Calculated properties

Compound, Symmetry, System, Functional, Remark, Result
EuGe2-type calcium disilicide, -, hole-type charge carriers, r2SCAN + spin-orbit coupling, "The undoped crystal's own electrons and holes change the coefficient by 10 μV/K or more up to 10²¹ per cm³ at 300 K, up to 10²¹ at 600 K and up to 10²¹ at 900 K, and the second set's often at heavier doping and lower temperature too. Those values, of which some even have their sign reversed, hang on the overlap, and on giving electrons and holes the same relaxation time. r2SCAN can close a real gap", Seebeck coefficient at 900 K (doping 1e+18 per cm³) -31 μV/K; Seebeck coefficient at 900 K (doping 1e+19 per cm³) -31 μV/K; Seebeck coefficient at 900 K (doping 1e+20 per cm³) -31 μV/K; Seebeck coefficient at 900 K (doping 1e+21 per cm³) -23 μV/K
SrVO3, P21/m, -, r2SCAN+U, -, vibrational free energy (50 K) 64 meV/atom; vibrational free energy (100 K) 62 meV/atom; vibrational free energy (200 K) 52 meV/atom; vibrational free energy (298 K) 34 meV/atom; vibrational free energy (600 K) -58 meV/atom; vibrational free energy (1000 K) -235 meV/atom